Simulation summary

1. tetragonal Y3Ni4B4C3 (I4/mmm): DFT (r2SCAN) magnetization M 0.0 μB per atom
2. tetragonal Tm2Hg (I4/mmm): r²SCAN+rVV10 (remark: 4f moments left out) magnetization M 0.4 μB per atom
3. rhombohedral FeCo6 (R-3): DFT (r2SCAN) magnetization M 1.9 μB per atom
4. monoclinic Fe2(PO4)Cl (C2/c): r²SCAN+U (remark: the magnetic order is undecided) magnetization M 0.2 μB per atom
5. scheelite-type LuVO4 (I41/a): DFT (r2SCAN) magnetization M 0.0 μB per atom
6. alpha-cadmium(II) sulfate: r²SCAN+rVV10 magnetization M 0.0 μB per atom
7. NaCl-type cerium monoxide: r²SCAN+rVV10 magnetization M 0.0 μB per atom
8. tetragonal Na4CrO5 (I4): DFT (r2SCAN) magnetization M 0.0 μB per atom
9. cubic Nb13In3 (Fm-3): DFT (r2SCAN) magnetization M 0.0 μB per atom
10. monoclinic MgNi2W3O12 (P2/c): r²SCAN+U magnetization M 0.0 μB per atom
11. Ca2NiTeO6 (P21/c): r²SCAN+U magnetization M 0.0 μB per atom
12. orthorhombic Cu2SiSe2S (Cmc21): hybrid DFT (HSE06) magnetization M 0.0 μB per atom